Calculations on a complex of an interstitial hydrogen atom and carbon on the silicon site (Hᵢ–C_{Si}) in 4H-SiC (space group #186) (4H polytype, charge 0, spin 1/2, on the hexagonal site of Si, about Cs symmetry, nucleus: Si with 4 C at 1.88 to 1.90 Å, 2.62 Å from the atom with the most spin, mean of 2 alike) with DFT-HSE06 (remark: the isotropic part lacks core polarization) yield an isotropic hyperfine interaction with the ²⁹Si nucleus of -61.3 MHz and a ²⁹Si dipolar hyperfine coupling T (A∥ = a_iso + 2T) of -3.47 MHz.